Computed values

Compound, Space group, Method, Shear modulus G [GPa], Tensile modulus [GPa]
Pt9Ag17Sb, "R3m, no. 160", r2SCAN meta-GGA, 42, 116
ilmenite-type MgGeO3, R-3, r2SCAN+rVV10, 110, 277
pyrochlore Lu2Ti2O7, Fd-3m, r2SCAN meta-GGA, 112, 284
Rb2SiF6, Fm-3m, r2SCAN+rVV10, 10, 27
Zr5TiN6, "Cmcm, no. 63", r2SCAN meta-GGA, 170, 418
NiOsSb4, "P21, no. 4", r2SCAN meta-GGA, 68, 169
La7Mo7O30, "R-3, no. 148", r2SCAN+U, 55, 143
Sc3ZrO6, P21/m, r2SCAN meta-GGA, 95, 246